Simulation summary

oxygen vacancy (V_O) in a-InGaZnO<sub>4</sub>, 168-atom sample no. 5 by HSE06 + transition-state theory with r²SCAN prefactors (remark: a learned potential made the glass; not checked against measurements; corrected for the glass's own relaxation) -> lg(D / cm² s⁻¹) at 100 °C for q = +2 -17.5, lg(D / cm² s⁻¹) at 200 °C for q = +2 -14.1, lg(D / cm² s⁻¹) at 300 °C for q = +2 -11.9, lg(D / cm² s⁻¹) at 400 °C for q = +2 -10.4